First-principles data

According to DFT-r2SCAN, the Zn–B complex (Zn_Ga–B_Ga) in gallium(III) arsenide (GaAs) (charge state -1) has a net atomic charge from Bader analysis for one Ga atom 4.4 Å from the center of the defect of 0.66 e, a mean QTAIM charge q(Ga) of 2 atoms 4.5 Å from the centre of the defect of 0.66 e, a mean QTAIM charge q(Ga) of 2 atoms 5.2 Å from the centre of the defect of 0.66 e and a mean QTAIM charge q(Ga) of 2 atoms 5.3 Å from the centre of the defect of 0.66 e.